a Si dangling bond (backed by two Si and one Ge) near the interface of SiO2 on Si0.75Ge0.25(110) strained to Si, 0.9 Å into the Si0.75Ge0.25 from interface 2
functional: TASK
remark: one site in one model; one charge is only metastable; the same calculation in HSE06 failed its lab check on Si and SiC
+1/0 trap level above the Si$_{0.75}$Ge$_{0.25}$ valence band edge: -0.25 eV

N on Si's site near the interface of HfO2/SiO2 on Si0.75Ge0.25(001) strained to Si, 2.7 Å into the Si0.75Ge0.25 from interface 1, the upper (001) face of Si0.75Ge0.25 against SiO2
functional: DFT-r2SCAN
remark: one site in one model; the same calculation in HSE06 missed its lab check
0/-1 trap level above the Si$_{0.75}$Ge$_{0.25}$ valence band edge: 0.33 eV